a-In–Ga–Zn–O with cation ratio In:Ga:Zn = 1:3:2, O atom (bonded to 2 Ga and 1 Zn at 1.82 to 2.00 Å) (the lower in coupling of 2 such), defect-free, quenched sample 1 by HSE06 on r2SCAN geometries (remark: such values missed their lab check; a learned potential made the glass) -> quadrupole coupling C_Q of ¹⁷O 4.54 MHz
rhombohedral yttrium oxyfluoride, Zr atom occupying an Y lattice site by DD-RSH-CAM (remark: this method missed its lab check on levels) -> emission width at 300 K (hole capture at charge 0) 0.81 eV
cubic magnesium oxide [Fm-3m], P atom occupying an O lattice site, charge +1, spin 1, about D3d symmetry, nucleus: Mg with 5 O at 1.93 to 2.15 Å and 1 P at 2.35 Å, 2.35 Å from the atom with the most spin, mean of 6 alike by HSE06 (remark: the isotropic part lacks core polarization) -> principal ²⁵Mg hyperfine value (smallest in size) -0.88 MHz, principal ²⁵Mg hyperfine value (middle in size) -0.92 MHz, principal ²⁵Mg hyperfine value (largest in size) -3.20 MHz
Gd-doped wurtzite Ga0.75Sc0.25N with Gd on 16.7% of cation sites, stress-free, one quasi-random Ga28Sc12Gd8N48 cell, uniform polarization reversal through the layered hexagonal structure by r2SCAN+rVV10 (remark: not checked against measurements) -> switching barrier 181.2 meV per formula unit, energy of the reversed state relative to the start, with the dopants left in place -4.6 meV per formula unit
CH3C(CH2)CH3 adsorbed on Ru(0001) by RPBE//rev-vdW-DF2 (remark: the same calculation in rev-vdW-DF2 missed its lab check) -> adsorption energy (negative if bound) -0.14 eV, formation energy (against CH4(g) and H2(g)) 3.53 eV
interstitial H near the interface of Si4O5N2 on Si(001), 2.4 Å into the Si from interface 1, bonded to 2 Si at charge +1, bonded to 1 Si at charge -1 by HSE06 (remark: one site in one model; a metastable level; its depth differs with its charge; this method missed its lab check; includes rebonding) -> vertical level above valence band of Si (charge -1 to 0) 0.37 eV, relaxation energy after the vertical transition (charge -1 to 0) 0.34 eV, mass-weighted displacement ΔQ between the charge states (0/-1) 7.4 amu^½ Å
low-k organosilicate glass (SiCOH) with a 2:3 CH3:Si ratio (Si27C18O45H54 supercell), reaction Si-CH3 + H2S → Si-SH + CH4 of one molecule with one Si-CH3 bond, at one 1.85 Å bond picked as typical, with the attacked Si bonded to 3 O and 1 C, and the leaving C to 3 H and 1 Si at angles of 108°, 112° and 113° to the bond by rev-vdW-DF2 on r2SCAN+rVV10 geometries (remark: the same calculation in r2SCAN+rVV10 missed its lab check on reaction energies; the glass is a bond-switching model) -> reaction energy (from the free gas and the empty glass, with the by-product removed to the gas, negative if favourable) -0.63 eV
W(110) (clean surface), Xe atom (bonded to W of the surface) of reacted XeF2 (split into Xe (on W) and 2 × F (on W)), coverage 0.88 per nm² by PBEsol ΔSCF on r2SCAN+rVV10 geometries (remark: its lab check passed, but had no case like this; other products may be lower) -> core-level Xe 3d5/2 binding energy (from the Fermi level, calibrated to one measured line) 670.11 eV
bare Mo(110) slab, Mo(C6H6)2 adsorbed on a full inhibitor layer of acetic acid (bound by AcOH → C2H3O* + O* + ½ H2; 3.9 per nm²), 1.54 nm² cell, gas at 10 Pa by transition-state theory on r2SCAN+rVV10 (remark: not checked against measurements; a structure isn't fully relaxed; with estimated vibrations) -> log10 of the equilibrium fractional coverage by the intact molecule, ignoring reactions (250 °C) -1.8
β-Si3N4(0001) with NH2 and NH coverages of 6.0 and 6.0 nm⁻², band of the bend of NH bonded to two Si (one mode per cell) at the reacting site after the step N-MoF5* + NH3 → N-MoF4(NH2)* + HF (earlier: MoF6 binds at N-H and loses F as HF; one surface proton had also moved), 1.5 nm² cell by r2SCAN+rVV10 (remark: such values missed their lab check in r2SCAN+rVV10; the product may have lower forms) -> harmonic wavenumber 1185 cm-1, harmonic wavenumber with D in place of H 1015 cm-1
aqueous cleavage of the Si-O bond of Si(CH2SiH3)(OH)2-OSiH3 (a cluster model of a low-k film or a silane's monolayer) by HF2⁻, 3 further explicit waters, etchant at 1 mol/L, associative path by ωB97M-V/SMD//B3LYP-D4 (remark: this method missed its lab check; a lower path may exist) -> Gibbs energy barrier at 25 °C (largest rise from the reactants or any minimum reached first) 78.1 kJ/mol, log10 of the Eyring rate per bond in s⁻¹ (25 °C, 1 mol/L of etchant) -0.9, log10 of the second-order Eyring rate constant per bond in L mol⁻¹ s⁻¹ (25 °C, dilute limit) -0.9
bare TiN(100), reaction MoF6 → MoF6* (between the inhibitors) at a full inhibitor layer of ethanol (bound by EtOH → C2H5O* + ½ H2; 6.7 per nm²), 1.78 nm² cell, gas at 10 Pa by transition-state theory on optB88-vdW//r2SCAN+rVV10 (remark: not checked against measurements; each molecule is taken to wait as the bound ion; from a constrained structure, not a true saddle; the top may be a constrained point on the way into the layer; with estimated vibrations) -> log10 of the reverse rate constant in s⁻¹ (400 °C) 2.7
amorphous SiO2 with 4.1×10¹⁴ OH/cm², MoO2Cl2 adsorbed on a full inhibitor layer of HCOOH (bound by HCOOH + OH* → CHO2* + H2O; 4.1 per nm²), less one molecule per cell,, 1.45 nm² cell by r2SCAN+rVV10 (remark: one patch of a glass that a learned potential made; the slab has a lower form) -> shortest distance from the molecule's Mo to an inhibitor's O 2.55 Å, height of the precursor's Mo above the undisturbed layer's top heavy atom -0.3 Å, net Bader charge of the adsorbed molecule -0.04 e
rhombohedral Rb4Au7Sn2 [R-3m], r2SCAN structure by r2SCAN+SOC -> ballistic conductance per area (across the (0001) plane) 0.193 ×10¹⁵ S/m², ballistic conductance per area (across the (10-10) plane) 0.139 ×10¹⁵ S/m², ballistic conductance per area (across the (11-20) plane) 0.138 ×10¹⁵ S/m², ballistic conductance per area (across the (10-11) plane) 0.142 ×10¹⁵ S/m²
a-InGaZnO4 cooled at a rate of 270 × 10¹² K/s, Ga atom (bonded to 4 O; 3.11 Å from the defect) at an O vacancy holding one H (charge -1; as H on metal; the missing O was bonded to 2 In, 1 Ga and 1 Zn; nearest metals Zn at 1.8 Å, In at 1.8 Å, Ga at 1.9 Å, In at 2.7 Å and Ga at 3.3 Å) by r²SCAN (remark: such values missed their lab check; a learned potential made the glass; it may ionize in a larger cell; metals trap two of the electrons, and in HSE06 such forms are almost never as stable as charge +1; includes a lasting rearrangement of the glass) -> quadrupole coupling C_Q of ⁷¹Ga -13.5 MHz, field-gradient asymmetry η 0.48
elementary step NH3* + Br* → NH2* + HBr* on Al/Sc-terminated Al3Sc(111) by r2SCAN+rVV10//rev-vdW-DF2 (remark: the same calculation in rev-vdW-DF2 missed its lab check) -> activation barrier from the separately adsorbed reactants 1.66 eV
LaF3(0001) surface, reaction La* + 3 F* + CH3CN(g) → La vacancy + LaF3(CH3CN)(g) at a top La atom (originally bonded to 9 F), 1.33 nm² cell by r2SCAN+rVV10 (remark: not checked against measurements) -> overall reaction energy per atom removed 5.41 eV
amorphous Al2O3 with 7.2×10¹⁴ OH/cm², reaction [C6H5N]H* + Hf(NMe2)4 → [C6H5N]Hf(NMe2)3* + HNMe2 (Hf(NMe2)4 = tetrakis(dimethylamido)hafnium) at a full inhibitor layer of aniline (bound by aniline + OH* → C6H6N* + H2O; 4.5 per nm²), less one molecule per cell,, 1.11 nm² cell by optB88-vdW//r2SCAN+rVV10 (remark: not checked against measurements; one patch of a glass that a learned potential made; the slab has a lower form) -> transition-state energy (relative to the separated reactants) 0.71 eV, activation barrier (from the adsorbed state) 1.71 eV, reaction energy (from the separated reactants to the adsorbed products) 0.41 eV, reaction energy (from the separated reactants to the separated products) 0.25 eV
bare RuAl(110), surface Ru atom (bonded to 6 Al and 4 Ru, and to Cl of the adsorbate; 0.1 Å above the adsorbate-free surface's top heavy atom; one of 4 alike) beside intact adsorbed WCl6, coverage 1.00 per nm² by PBEsol ΔSCF on r2SCAN+rVV10 geometries (remark: its lab check passed, but had no case like this; its calibration, in a metal, may not carry over; at best metastable, as a reacted form is lower) -> core-level Ru 3d5/2 binding energy (from the Fermi level, calibrated to one measured line) 278.62 eV
bare W(110) surface versus an amorphous Si3N4 surface with 4.3 NH2 per nm² and 4.3 NH per nm², initial uptake of HfCl4 after the inhibitor iodoethane (100 Pa; a layer with a one-molecule gap in each cell wherever it stays), precursor at 10 Pa by transition-state theory on r2SCAN+rVV10 (no better than guessing on published processes) (remark: this method missed its lab check on sticking probabilities; first steps on ideal surfaces, not a film's selectivity; one patch of a glass that a learned potential made; the slab has a lower form; this approach missed its lab check on selectivity; uptake on Si3N4 may be too high; uptake on W(110) may be too high) -> log10 of the uptake rate on W(110) over that on Si3N4 (150 °C) 0.0, log10 of the uptake rate on W(110) over that on Si3N4 (250 °C) 0.0, log10 of the uptake rate on W(110) over that on Si3N4 (350 °C) -0.3
α-PbO2-structured TiO2 with 1 In_Ti and 1 Ta_Ti substitutions in 8 formula units, lowest arrangement found, stress-free by r2SCAN+rVV10 (remark: this method missed its lab check; these methods wrongly put other TiO2 phases below rutile; the α-PbO2-type cell's phonons weren't tested) -> energy relative to the rutile phase -48.3 meV per formula unit
GeFCl2 → GeCl2 + F (gas phase) by r2SCAN-D4//ωB97X-D3(BJ) (remark: not checked against measurements) -> bond dissociation energy at 0 K 3.34 eV
reactant complex of the gas-phase reaction Hf(CH3O)3Cp + SiF(OH)(OSiH3)2 → Hf(OSiF(OSiH3)2)(CH3O)2Cp + CH3OH, singlet; second reactant: a molecular model of a silanol beside a fluoride; surface modeled: silica by ωB97X-D3(BJ) -> H-O distance (bond that the reaction forms) 1.79 Å, H-O Mayer bond order (bond that the reaction forms) 0.07
diamond cubic silicon [Fd-3m], Sb substitutional complexed with a B substitutional, charge 0, C3v symmetry by PBEsol at r2SCAN's lattice -> mean distance from B to 3 Si neighbours (for the defect's B, 64-site cell, one k-point) 2.068 Å
clean Si(001)-2×1, with its top layer of Ge, reaction Ge2H6(g) → GeH3* + GeH3* (dissociative adsorption; the two halves go to facing atoms of two dimer rows) at whichever two nearby dimer atoms give the lowest path (bare Ge and bare Ge), 2.36 nm² cell by r2SCAN+rVV10 -> length of the new Ge-Ge bond in the product (shorter of two) 2.42 Å, length of the new Ge-Ge bond in the product (longer of two) 2.42 Å
WCl5 adsorbed on bare Co(0001), coverage 1.19 per nm², intact by r2SCAN+rVV10 -> shortest bond from adsorbate W to surface Co 2.44 Å, shortest bond from adsorbate Cl to surface Co 2.32 Å, largest change in W-Cl bond length on adsorption 0.295 Å
aqueous species Ce(SO4)2(H2O)6⁻, tricapped trigonal prismatic, doublet, ligand bound by 3 sulfuryl O; ligand, in any protonation state: sulfate by B3LYP-D4/C-PCM with 12 explicit outer waters -> mean bond length from Ce to the ligand's sulfuryl O 2.566 Å, mean bond length from Ce to water 2.616 Å, number of hydrogen bonds donated to the outer waters 8, number of hydrogen bonds accepted from the outer waters 9
AlB2-type vanadium diboride, r2SCAN structure by HSE06 -> product ρλ of resistivity and mean free path (constant mean free path, along a) 8.60 ×10⁻¹⁶ Ω m², product ρλ of resistivity and mean free path (constant mean free path, along c) 6.19 ×10⁻¹⁶ Ω m², product ρλ of resistivity and mean free path (constant mean free path, from the conductivity's mean over directions) 7.61 ×10⁻¹⁶ Ω m²
fragmentation of gas-phase C2F5CH=CH2 into neutral CH2CHCF2CF2 and the atomic fluorine anion upon electron capture, parent molecule: 3,3,4,4,4-pentafluoro-1-butene by r2SCAN-D4//ωB97X-D3(BJ) (remark: not checked against measurements) -> thermochemical threshold energy at 0 K 1.92 eV
a-In–Ga–Zn–O with cation ratio In:Ga:Zn = 2:1:2, O atom (neighbours Ga at 1.89 Å (which has 4 O), Zn at 1.97 Å (3 O), In at 2.24 Å (6 O), In at 2.50 Å (6 O); 3.17 Å from the defect) at an O vacancy (charge +1; the missing O was bonded to 2 In, 1 Ga and 1 Zn; nearest metals Zn at 1.9 Å, In at 2.2 Å, Ga at 2.4 Å, In at 2.6 Å and Zn at 3.1 Å) by LAK on r2SCAN geometries (remark: a learned potential made the glass; it may ionize in a larger cell; this form is never the stable one in HSE06) -> net s spin on the atom (in its PAW sphere) 0.007 electrons, net p spin on the atom (in its PAW sphere) 0.032 electrons
tetragonal pentamolybdenum trisilicide [I4/mcm], missing Mo atom, site of multiplicity 16 and symmetry m.. by r2SCAN + dilute-defect thermodynamics with r2SCAN vibrations (remark: this method missed its lab check on diffusion in compounds) -> log10 of the equilibrium concentration per lattice site at 400 °C (stoichiometric crystal) -13.6, log10 of the equilibrium concentration per lattice site at 400 °C (0.2 at.% excess Mo) -16.0, log10 of the equilibrium concentration per lattice site at 400 °C (0.2 at.% excess Si) -10.9
amorphous indium zinc oxide with an atomic In:Zn ratio of 1:2, Zn atom (bonded to 5 O at 2.01 to 2.33 Å), defect-free, quenched sample 1 by LAK on r2SCAN geometries (remark: such values missed their lab check; a learned potential made the glass) -> quadrupole coupling C_Q of ⁶⁷Zn -16.0 MHz